Q: What does transition-state theory on optB88-vdW//r²SCAN+rVV10 (no better than guessing on published processes) give for the initial uptake of MoCl5 after the inhibitor benzotriazole (100 Pa; a layer with a one-molecule gap in each cell wherever it stays) on clean Mo(110) compared with amorphous SiO₂ with an OH density of 4.1 nm⁻² (P_prec = 10 Pa) (remark: r2SCAN+rVV10 missed its lab check on sticking probabilities; first steps on ideal surfaces, not a film's selectivity; one patch of a glass that a learned potential made; the slab has a lower form; this approach missed its lab check on selectivity; uptake on Mo(110) may be too high; uptake on SiO2 may be too low)?
A: The lg of the substrate-to-substrate uptake rate ratio, Mo(110) divided by SiO₂, T = 250 °C is 1.9 and the lg of the substrate-to-substrate uptake rate ratio, Mo(110) divided by SiO₂, T = 400 °C is 2.5.